We ran r2SCAN+rVV10 on the band of the rock of CH3 bonded to N (the 3rd highest in wavenumber of 4 such; 2 modes per cell) at the reacting site after the step O-H* + SiMe2(NMe2)2 → O-SiMe(NMe2)2* + CH4 on hydroxylated α-cristobalite SiO2(101) (single silanols, 4.9 OH/nm²) (cell covering 1.6 square nanometres) (remark: such values missed their lab check in r2SCAN+rVV10; the product may have lower forms) and found that its intensity-weighted band center in the harmonic approximation is 1174 cm^-1 and its harmonic freq. (deuterated, H → D) is 941 cm^-1.